DFT results

formula & symmetry & method & me* (DOS) [m_e] & effective density of states for electrons at T = 300 K [per cm³] & energy offset of the next same-spin conduction band [eV] & opposite-spin CB edge relative to the overall CB minimum [eV] & hole effective mass mh* [m_e] & m*_DOS,h [m_e] \\
\hline
CaCuSi4O10 & P4/ncc & r2SCAN & 19 & 2e+21 & 0.00 & 2.08 & 19 & 9.2 \\